DFT results

transition-state theory on HSE06-D3(BJ)//r²SCAN+rVV10 with a ωB97M-V cluster correction gives the etch step (*O)SiF3 + Cl(g) → *O• + SiClF3(g) (Cl• breaking the last Si-O back bond, from the Si side; once the site has reacted with 2 HF) on (101) surface of α-cristobalite SiO₂ with 4.9 F/nm² (lateral cell area of 1.63 nm²) (remark: r2SCAN+rVV10 missed its lab check on barriers; semilocal DFT tends to lower or remove radicals' barriers; without the halogen atom's spin-orbit coupling) a log10 of the rate of crossing the barrier in s⁻¹ (from the gas at 1 Torr, per free site, 25 °C) of -22.5, a log10 of the rate of crossing the barrier in s⁻¹ (from the gas at 1 Torr, per free site, 250 °C) of -11.1 and a log10 of the rate of crossing the barrier in s⁻¹ (from the gas at 1 Torr, per free site, 600 °C) of -4.9.